Computed values

r2SCAN+U gives MgMnAsO6 (space group P-31c) a root-mean-square displacement of Mg along one axis at 0 K of 0.053 Å, a root-mean-square displacement of Mn along one axis at 0 K of 0.036 Å, a root-mean-square displacement of As along one axis at 0 K of 0.035 Å and a root-mean-square displacement of O along one axis at 0 K of 0.053 Å. r2SCAN+rVV10 predicts that tetragonal Cd₂TeSe (space group I4̄2d) has a root-mean-square displacement of Cd along one axis at 0 K of 0.049 Å, a root-mean-square displacement of Te along one axis at 0 K of 0.043 Å and a root-mean-square displacement of Se along one axis at 0 K of 0.046 Å. r2SCAN predicts that tetragonal VPt₈ (space group I4/mmm) has a root-mean-square displacement of V along one axis at 0 K of 0.044 Å and a root-mean-square displacement of Pt along one axis at 0 K of 0.029 Å. r2SCAN predicts that rhombohedral GaAlO₃ (space group R32) has a root-mean-square displacement of Ga along one axis at 0 K of 0.035 Å, a root-mean-square displacement of Al along one axis at 0 K of 0.042 Å and a root-mean-square displacement of O along one axis at 0 K of 0.048 Å. r2SCAN gives Cs2HfF6 (space group P-3m1) a root-mean-square displacement of Cs along one axis at 0 K of 0.048 Å, a root-mean-square displacement of Hf along one axis at 0 K of 0.037 Å and a root-mean-square displacement of F along one axis at 0 K of 0.076 Å. r2SCAN+U gives monoclinic MgVSi₂O₆ (space group C2/c) a root-mean-square displacement of Mg along one axis at 0 K of 0.052 Å, a root-mean-square displacement of V along one axis at 0 K of 0.039 Å, a root-mean-square displacement of Si along one axis at 0 K of 0.040 Å and a root-mean-square displacement of O along one axis at 0 K of 0.055 Å. r2SCAN predicts that double perovskite Sr₂InOsO₆ has a root-mean-square displacement of Sr along one axis at 0 K of 0.041 Å, a root-mean-square displacement of In along one axis at 0 K of 0.031 Å, a root-mean-square displacement of Os along one axis at 0 K of 0.025 Å and a root-mean-square displacement of O along one axis at 0 K of 0.059 Å. r2SCAN predicts that rhombohedral CaGe(BO₃)₂ (space group R3̄) has a root-mean-square displacement of Ca along one axis at 0 K of 0.047 Å, a root-mean-square displacement of Ge along one axis at 0 K of 0.033 Å, a root-mean-square displacement of B along one axis at 0 K of 0.050 Å and a root-mean-square displacement of O along one axis at 0 K of 0.053 Å. r2SCAN+rVV10 gives rhombohedral RbLuSe₂ (space group R3̄m) a root-mean-square displacement of Rb along one axis at 0 K of 0.050 Å, a root-mean-square displacement of Lu along one axis at 0 K of 0.035 Å and a root-mean-square displacement of Se along one axis at 0 K of 0.042 Å. r2SCAN predicts that hexagonal Ca₂NI (space group P6₃/mmc) has a root-mean-square displacement of Ca along one axis at 0 K of 0.050 Å, a root-mean-square displacement of N along one axis at 0 K of 0.064 Å and a root-mean-square displacement of I along one axis at 0 K of 0.040 Å. r2SCAN+rVV10 predicts that rhombohedral MgGa₂Te₄ (space group R3̄m) has a root-mean-square displacement of Mg along one axis at 0 K of 0.066 Å, a root-mean-square displacement of Ga along one axis at 0 K of 0.047 Å and a root-mean-square displacement of Te along one axis at 0 K of 0.043 Å. r2SCAN predicts that orthorhombic Li₂PdO₂ (space group Immm) has a root-mean-square displacement of Li along one axis at 0 K of 0.082 Å, a root-mean-square displacement of Pd along one axis at 0 K of 0.034 Å and a root-mean-square displacement of O along one axis at 0 K of 0.054 Å. r2SCAN+rVV10 gives anti-PbCl2-type Rb₂S a root-mean-square displacement of Rb along one axis at 0 K of 0.057 Å and a root-mean-square displacement of S along one axis at 0 K of 0.066 Å. r2SCAN gives pyrochlore Cd₂Ta₂O₇ a root-mean-square displacement of Cd along one axis at 0 K of 0.044 Å, a root-mean-square displacement of Ta along one axis at 0 K of 0.029 Å and a root-mean-square displacement of O along one axis at 0 K of 0.059 Å. r2SCAN+rVV10 predicts that monoclinic Sr₃Si₂As₄ (space group C2/c) has a root-mean-square displacement of Sr along one axis at 0 K of 0.045 Å, a root-mean-square displacement of Si along one axis at 0 K of 0.049 Å and a root-mean-square displacement of As along one axis at 0 K of 0.043 Å. r2SCAN+U predicts that rutile FeF₂ (space group P4₂/mnm) has a root-mean-square displacement of Fe along one axis at 0 K of 0.043 Å and a root-mean-square displacement of F along one axis at 0 K of 0.065 Å.